DFT results

| crystal | symmetry | case | theory | result |
|---|---|---|---|---|
| PdCu5Zn6 | Cmmm | - | PET-MAD-S 1.6 (machine-learned potential) | volume 12.8 Å3/atom |
| Ru2CoNi2Al5 | P4/mmm | (110) surface, 6.2 Å film | DFT-PBEsol | surface energy σ 2.17 J m⁻² |
| Hf5Zr3N2 | C2/c | neutral vacancy on the hafnium sublattice (V_Hf) (12-fold site), 40 atoms per supercell | DFT (r2SCAN) | mean outward NN displacement Δr around the defect 0.032 angstrom; maximum host-atom displacement 0.081 angstrom |
| Al4As3Sb | I212121 | S substituting for Sb, 1 in 4 | DFT (r2SCAN) | lattice parameter along the a axis 5.769 angstrom; lattice constant b 5.787 angstrom; c 22.84 angstrom; ⟨d⟩ from the doped site to its 4 NNs 2.469 angstrom; relative change in mean atomic volume -2.340 % |